DFT results

amorphous InGaZnO4 quenched at 270 K/ps, O atom (neighbours Ga at 1.83 Å (which has 4 O), In at 2.20 Å (5 O), In at 2.26 Å (7 O), In at 2.41 Å (5 O); 3.68 Å from the defect) at an O vacancy holding one H (charge 0; as H on metal; the missing O was bonded to 1 In, 1 Ga and 2 Zn; nearest metals Zn at 1.7 Å, In at 2.1 Å, Ga at 2.3 Å, Zn at 2.4 Å and In at 3.4 Å) by DFT-r2SCAN (remark: a learned potential made the glass; it may ionize in a larger cell; this form is never the stable one in HSE06) -> net s spin on the atom (in its PAW sphere) 0.007 electrons, net p spin on the atom (in its PAW sphere) 0.047 electrons